First-principles data

YTi2O5 (Cc, no. 9) by r2SCAN+U → calculated direct band gap 1.12 eV
Cs3OsO4 (I4/mmm, no. 139) by HSE06 → calculated direct band gap 1.61 eV
NiPd2O5 (P-1, no. 2) by r2SCAN+U → calculated direct band gap 1.28 eV
BaRuO4 (I41/amd, no. 141) by HSE06 → calculated direct band gap 2.32 eV
Ca4As2Te (I-42d, no. 122) by r2SCAN → calculated direct band gap 1.98 eV
TlAlTe2 (I-42d, no. 122) by HSE06 → calculated direct band gap 2.49 eV, calculated SOC-corrected band gap 1.92 eV
NaLi3S2 (P-3m1) by r2SCAN → calculated direct band gap 4.33 eV
Sr2Hf7O16 (R-3, no. 148) by HSE06 → calculated direct band gap 6.36 eV, calculated SOC-corrected band gap 6.15 eV, mass density 8.92 g/cc, formation energy with respect to competing phases -1 meV atom⁻¹